- single NbOCl₂ sheet adopting the NbOI₂ crystal structure, biaxial strain: +1%, starting geometry for relaxation: polar: DFT-LDA (remark: not checked against measurements) lattice constant along the metal-oxygen chain axis 3.859 Å, lattice constant along the halogen-bridged axis 6.656 Å, thickness between its outer atomic planes 3.83 Å, metal dimerization (long minus short metal-metal distance across the halogen bridges) 0.804 Å, in-plane 2D polarization 132 pC/m, effective charge of a metal atom over its polar displacement 10.3 e